Within r2SCAN+rVV10, one H2O molecule in organosilicate glass (SiCOH) with one methyl group to each Si (modelled as Si22C22O33H66) (at one cell's lowest site, centred 1.33 Å from the nearest atom of the undisturbed glass, closest contact H to O 1.87 Å, at rest) (remark: the glass is a bond-switching model) is found to have a net charge of the molecule from Bader analysis of -0.02 e, a greatest distance between bonded atoms of the molecule of 0.974 Å, a largest atomic displacement u_max (glass atoms only) of 3.13 Å and a strain energy E_strain of the host glass of 0.04 eV. Within r2SCAN+rVV10, the ligand transfer O* + NbF5 → O-NbF4* + F*, which hands F to a top Mo atom (originally bonded to 6 O) on bare α-MoO3(010) (1.29 nm² cell) (remark: the slab may be too thin) is found to have a r(F–Mo) for the newly formed bond, product of 1.87 Å and a r(Nb–O) for the newly formed bond, product of 2.07 Å.